Simulation summary

Crystal  Symmetry  Case  Theory  Remark  Result
tetragonal Ba2GaFeO4F2  I4/mmm, tetragonal  -  LDA  doubtful  average nearest-neighbour interatomic distance 2.119 Å; c-axis lattice parameter 8.284 Å
hexagonal FeRhGe  P-62m, hexagonal  [11-20], [1-100] shear strain component = +2.25%  PBEsol  -  average nearest-neighbour interatomic distance 2.458 Å; shortest Ge–X distance (X in the first shell) 2.388 Å; longest Ge bond length in the first coordination shell 2.639 Å
rhombohedral PbTiSb2  R3m, rhombohedral  uniaxially strained by -3.6% along [0001], zero transverse strain  PBE  -  average nearest-neighbour interatomic distance 2.731 Å; shortest Sb–X distance (X in the first shell) 2.598 Å; longest Sb bond length in the first coordination shell 2.714 Å
rhombohedral YGaN2  R-3m, rhombohedral  constrained to the ScGaN2 lattice  PBEsol  -  average nearest-neighbour interatomic distance 2.142 Å; average distance from the Y site to its 6 nearest neighbors 2.254 Å